Calculated properties

Q: What does r²SCAN give for the (110) surface of TaC (F-43m) (13.6 Å film)?
A: The density of electronic states g(E) within roughly 0.2 eV on either side of the Fermi level is 0.315 states/eV per atom.

Q: What does PBE give for the MoWN (110) surface (I4₁md, #109) (d_slab = 6.0 Å)?
A: The density of electronic states g(E) within roughly 0.2 eV on either side of the Fermi level is 0.807 states/eV per atom.

Q: What does LDA give for the AuCd-type PtMo (001) surface (d_slab = 19.6 Å)?
A: The density of electronic states g(E) within roughly 0.2 eV on either side of the Fermi level is 0.760 states/eV per atom.

Q: What does rev-vdW-DF2 give for the TaZr₄C₅ (110) surface (I4/mmm, #139) (d_slab = 4.6 Å)?
A: The density of electronic states g(E) within roughly 0.2 eV on either side of the Fermi level is 0.259 states/eV per atom.

Task: estimate the LDA result for MoAl2 (Cmmm).
Answer: density of electronic states g(E) within roughly 0.2 eV on either side of the Fermi level 0.726 states/eV per atom

Task: estimate the PBEsol result for Pt₂Mo (Immm, #71).
Answer: density of electronic states g(E) within roughly 0.2 eV on either side of the Fermi level 0.598 states/eV per atom and Fermi-surface average of vF 5.390 10⁵ m/s

Task: estimate the LDA result for the ThCr2Si2-type Co₂ScSi₂ (100) surface (d_slab = 5.6 Å).
Answer: density of electronic states g(E) within roughly 0.2 eV on either side of the Fermi level 0.772 states/eV per atom

Task: estimate the PBE result for the TiZrN₂ (112̄0) surface (R3̄m, #166) (d_slab = 9.3 Å).
Answer: density of electronic states g(E) within roughly 0.2 eV on either side of the Fermi level 0.356 states/eV per atom

Task: estimate the PBE result for the Pt₂GeSi (010) surface (Pmc2₁, #26) (d_slab = 6.0 Å) (remark: doubtful).
Answer: density of electronic states g(E) within roughly 0.2 eV on either side of the Fermi level 0.533 states/eV per atom

Task: estimate the PBE result for a (100)-oriented film of Zr₃Si₂ (thickness ≈ 11 Å).
Answer: density of electronic states g(E) within roughly 0.2 eV on either side of the Fermi level 1.002 states/eV per atom

Task: estimate the r²SCAN result for a (101̄0)-oriented film of MoWGe₂ (roughly 8 Å in thickness, outermost Ge sites occupied by P).
Answer: density of electronic states g(E) within roughly 0.2 eV on either side of the Fermi level 0.794 states/eV per atom

Q: What does PBE give for the ZrAs₂ (001) surface (Pnma, #62) (d_slab = 13.7 Å) (remark: doubtful)?
A: The density of electronic states g(E) within roughly 0.2 eV on either side of the Fermi level is 0.096 states/eV per atom.